Simulation summary

PdAg (Pmmn, #59) by r²SCAN → real relative permittivity (n² − k²) at 633 nm -6.0, optical dielectric constant (imaginary part, 633 nm) 18